| Compound | Space group | Case | Method | Remark | Result |
|---|---|---|---|---|---|
| HfTaNbC3 | P3m1 | Lu substituting for Hf, 1 in 4 | PW91 | - | average DOS within approximately ±0.4 eV of the Fermi level 0.277 states/eV per atom |
| Zr3RhCu2 | Cmmm | (100) surface plane, 6.8 Å thin film | PET-OMAD-S (machine-learned potential) | - | surface energy σ 1.58 J/m² |
| CoAs | Pnma | (010) surface, 3.5 Å film | GGA-PBE | - | average nearest-neighbour interatomic distance 2.326 Å; slab thickness d between the centres of the outermost atoms 2.476 Å; closest atom–atom distance 2.326 Å |
| Li4Cd2SiGeO8 | C2 | - | DFT-LDA | doubtful: it includes the strain energy of another functional's geometry | E_mix (ref. Li2CdGeO4 and Li2CdSiO4, both C2221) 0.777 meV per atom |
| Sc2InN3 | P-3m1 | neutral In vacancy, 48-atom cell | HSE03 | - | theoretical widest gap in the density of states around EF 1.694 eV; theoretical HOMO-LUMO energy gap ΔEHL 0.000 eV; largest single-site spin moment (m_max) 0.118 Bohr magnetons |
| SrPbLa4O8 | Amm2 | - | GGA-PBE | - | volumetric mass density 6.446 g/cm^3; average nearest-neighbour interatomic distance 2.409 Å; a-axis length 11.69 Å; length of lattice vector b 3.609 Å; c-axis lattice parameter 11.95 Å; average distance d_avg from Sr to the 2 nearest atoms 2.465 Å |
| HfW2CrN2 | P4mm | - | GGA-PBEsol | - | theoretical E_gap 0.00 eV |
| Cu4ZrPd3 | Im-3m | - | EAM (force field) | - | atomic volume 14.3 Å3/atom |
| ScInAl4N6 | Cm | - | GGA-PBE | - | theoretical widest gap in the density of states around EF 2.967 eV; theoretical HOMO-LUMO energy gap ΔEHL 2.967 eV |
| B2Te5 | I4/m | (100) surface plane, 11.5 Å thin film | revPBE | - | ionisation energy 4.98 eV |
| CoNiSi4 | R-3m | neutral Ni-on-Si antisite (4-fold site), 24-atom cell | GGA-PBE | - | average DOS within approximately ±0.4 eV of the Fermi level 0.384 states/eV per atom |
| Cd8Zn4SeS7Te4 | P1 | - | GGA-PBEsol | - | volumetric mass density 5.285 g/cm^3; average nearest-neighbour interatomic distance 2.484 Å; a-axis length 7.970 Å; length of lattice vector b 8.385 Å; c-axis lattice parameter 10.83 Å; average distance d_avg from Se to the 4 nearest atoms 2.555 Å |
| tetragonal SiS2 | I-42d | (110) surface plane, 8.0 Å thin film | HSE06@PBE | - | ionisation energy 7.52 eV |
| Ge2SiN4 | I-42d | Al substituting for Ge, 1 in 8 | DFT-LDA | - | net μ_spin per cell 1 Bohr magnetons; largest single-site spin moment (m_max) 0.033 Bohr magnetons |
| TiIrSi2 | P21/m | - | PET-MAD-S 1.6 (machine-learned potential) | without LO-TO splitting | top zone-centre optical mode 446 cm-1 |
| Al3As2Sb | I-4m2 | sulfur replacing antimony (S(Sb)), 1 out of 5 | GGA-PBE | - | energy of substitution -0.49 eV |
| AlB3P2As2 | R3m | (11-20) surface plane, 5.1 Å thin film | PET-OMAD-S (machine-learned potential) | - | surface energy σ 1.22 J/m² |
| ordered Sb2Te2.5Se0.5 | Cm | (010) surface plane, 6.3 Å thin film | GGA-PBEsol | - | average nearest-neighbour interatomic distance 2.793 Å; slab thickness d between the centres of the outermost atoms 6.342 Å; closest atom–atom distance 2.561 Å |
| ScNbSi2 | Pmn21 | - | GGA-PBEsol | - | atomic volume 16.1 Å3/atom |
| Mn3Cu2AuSn2 | Pm | - | MACE-MPA-0 (machine-learned potential) | - | arithmetic mean of the Voigt and Reuss shear moduli 32.39 GPa; Young's modulus (Voigt–Reuss–Hill average) 85.45 GPa; maximum phonon frequency at Γ (simulation cell) 185.4 cm-1; Poisson's ratio (Voigt–Reuss–Hill average) 0.319; polycrystalline P-wave velocity 3.585 km/s; polycrystalline transverse sound velocity 1.847 km/s |
| CdSnO3 | C2/m | - | GGA-PBE | without LO-TO splitting | top zone-centre optical mode 603 cm-1 |
| CsCl-type CsI | - | (110) surface plane, 19.1 Å thin film | GGA-PBEsol | - | average nearest-neighbour interatomic distance 3.877 Å; slab thickness d between the centres of the outermost atoms 15.93 Å; closest atom–atom distance 3.843 Å |
| ordered Zr0.5Ti0.5N | P2/m | hafnium replacing zirconium (Hf(Zr)) (site 3 of 3), doped with 12.5% hafnium | GGA-PBEsol | - | a-axis length 5.376 Å; length of lattice vector b 3.109 Å; c-axis lattice parameter 10.27 Å; average distance from the dopant site to its 6 nearest neighbors 2.246 Å; relative variation of the volume per atom -0.153 % |
| ordered W0.75Mo0.25Si2 | Cmmm | arsenic replacing silicon (As(Si)) (next to 1 Mo, 5 Si and 4 W), 1 out of 24 | r²SCAN | - | energy of substitution 1.30 eV |
| NaLaZn2Cd2P4 | Pm | - | PET-MAD-S 1.6 (machine-learned potential) | - | E_form -0.66 eV atom⁻¹ |
| Cd6S5Se | Cm | - | r²SCAN | - | a-axis length 15.47 Å; length of lattice vector b 4.197 Å; c-axis lattice parameter 9.970 Å |
| NbWS2Se2 | P-6m2 | neutral niobium on the tungsten site (Nb(W)), 24-atom supercell | GFN1-xTB (tight binding) | - | average DOS within approximately ±0.4 eV of the Fermi level 0.768 states/eV per atom |
| B2 CoTi | - | - | vdW-DF2 | - | total magnetic moment per atom 0.42 Bohr magnetons per atom |
| Ba3N | P63/mcm | calcium replacing barium (Ca(Ba)), doped with 5.56% calcium | GGA-PBE | - | a-axis length 7.639 Å; c-axis lattice parameter 7.009 Å; average distance from the dopant site to its 2 nearest neighbors 2.416 Å; relative variation of the volume per atom -1.926 % |
| ordered GaSe0.5S0.5 | - | atomically thin sheet | GGA-PBEsol | doubtful | CBM depth below vacuum 3.68 eV |
| CoNi3Si8 | Pmmm | neutral cobalt on the silicon site (Co(Si)) (next to 4 Ni), 24-atom cell, chemical potentials of the pure elements | GGA-PBE | doubtful: it includes the strain energy of another functional's geometry | formation energy E_f 0.58 eV |
| WVS4 | P-6m2 | neutral sulfur-site vacancy (v(S)) (next to 3 W), 24-atom supercell | rev-vdW-DF2 | - | average DOS within approximately ±0.4 eV of the Fermi level 0.379 states/eV per atom; spin polarization near the Fermi level -15.36 %; net μ_spin per cell 2.886 Bohr magnetons; largest single-site spin moment (m_max) 0.670 Bohr magnetons |